First-principles data

* InIr$_4$Ca$_2$Si$_3$ in #115: N12-SX density of states N(E) averaged over approximately E$_F$ ± 0.2 eV 0.274 states/eV per atom
* MgGa in C2/m, +1.6% uniaxial strain along [001]: LDA (remark: doubtful: the cells may differ in a second way, such as a distortion that only some of them made, so their differences needn't come from the stated change) density of states N(E) averaged over approximately E$_F$ ± 0.2 eV 0.384 states/eV per atom, avg. Fermi velocity v$_F$ 10.20 10⁵ m/s
* Ni$_5$Fe$_2$Cr in #139, biaxial ε$_∥$ = -1%, (001) plane: optB86b-vdW (remark: doubtful) density of states N(E) averaged over approximately E$_F$ ± 0.2 eV 0.946 states/eV per atom, spin polarization around the Fermi energy -60.41 %, highest spin moment of any atom 2.459 Bohr magnetons
* AlB4Sb3As2 in R3m: LDA density of states N(E) averaged over approximately E$_F$ ± 0.2 eV 0.186 states/eV per atom
* Ni$_2$Au$_7$ in #162: HSE06 (remark: doubtful: the average over energy may be far from the value at the Fermi level itself, and can even change the other way) density of states N(E) averaged over approximately E$_F$ ± 0.2 eV 0.380 states/eV per atom
* Cr$_2$TiB$_4$ in #71: PBEsol (remark: doubtful: the average over energy may be far from the value at the Fermi level itself, and can even change the other way) density of states N(E) averaged over approximately E$_F$ ± 0.2 eV 0.569 states/eV per atom
* ZnFeMnW in #216: r²SCAN density of states N(E) averaged over approximately E$_F$ ± 0.2 eV 0.407 states/eV per atom, avg. Fermi velocity v$_F$ 2.830 10⁵ m/s, spin polarization around the Fermi energy -6.07 %, highest spin moment of any atom 3.340 Bohr magnetons
* Ta3Cr5 in P4/mmm: BEEF-vdW density of states N(E) averaged over approximately E$_F$ ± 0.2 eV 0.642 states/eV per atom
* Ti3GaC in Pm-3m: r²SCAN density of states N(E) averaged over approximately E$_F$ ± 0.2 eV 0.574 states/eV per atom
* Cd3Sn2S2Te3 in R3m, on the lattice of Mg3Sn2S2Te3: r²SCAN density of states N(E) averaged over approximately E$_F$ ± 0.2 eV 0.170 states/eV per atom
* InB$_4$NP$_4$ in #160, in the GaB$_4$NP$_4$ lattice: HISS density of states N(E) averaged over approximately E$_F$ ± 0.2 eV 0.164 states/eV per atom
* Ru$_3$WNb$_2$Ti$_2$ in #99: rev-vdW-DF2 density of states N(E) averaged over approximately E$_F$ ± 0.2 eV 0.570 states/eV per atom
* Ga$_4$InAlCu$_2$La$_2$ in #25: WC+SOC density of states N(E) averaged over approximately E$_F$ ± 0.2 eV 0.290 states/eV per atom
* Pd7Ge in Fm-3m, +1.2% biaxial strain in the (001) plane: rSCAN density of states N(E) averaged over approximately E$_F$ ± 0.2 eV 1.233 states/eV per atom
* Co$_3$NiB$_2$ in #42: LDA density of states N(E) averaged over approximately E$_F$ ± 0.2 eV 1.274 states/eV per atom, spin polarization around the Fermi energy -48.34 %, highest spin moment of any atom 0.707 Bohr magnetons
* AuNaRbBr$_4$ in #47: PBEsol density of states N(E) averaged over approximately E$_F$ ± 0.2 eV 0.269 states/eV per atom